With r2SCAN, we obtain for an O atom (bonded to 1 Ga and 2 Zn; 3.16 Å from the defect) at interstitial H (charge -1; as a hydroxyl; nearest metals Zn at 2.3 Å, Zn at 2.6 Å, In at 2.9 Å, In at 3.0 Å and In at 3.3 Å) in reduced-density amorphous InGaZnO$_{4}$ (ρ = 5.24 g cm⁻³) (remark: such values missed their lab check; a learned potential made the glass; metals trap two of the electrons, and in HSE06 such forms are almost never as stable as charge +1) a ¹⁷O QCC (C_Q) of 4.12 MHz and an EFG asymmetry parameter η of 0.53.
Calculations on an O atom (bonded to 2 In, 1 Ga and 1 Zn at 1.89 to 2.26 Å) in amorphous In-Ga-Zn oxide (In:Ga:Zn = 10:1:1) (defect-free, quenched sample 2) with r²SCAN with semicore states (remark: such values missed their lab check; a learned potential made the glass) yield a ¹⁷O QCC (C_Q) of 2.25 MHz.